Calculated properties

Calculations on Cu1 Ga1 Mg1 Sc1 in F-43m, cubic with DFT (r2SCAN) yield an unscreened Drude plasma frequency ħω_p of 5.49 eV, a lowest plasmon frequency of 13.43 eV, a localised surface plasmon Q factor (−ε1/ε2) for 633 nm light of 0.27, a solar absorptance αs (opaque) of 42 %, a light transmittance τv of a 10 nm layer of 37 % and an interband ε2 averaged over 800–2500 nm of 24.